Sr<sub>2</sub>IrGa<sub>2</sub> intermetallic (C2/m); DFT (r2SCAN); volume 25.7 Å³ per atom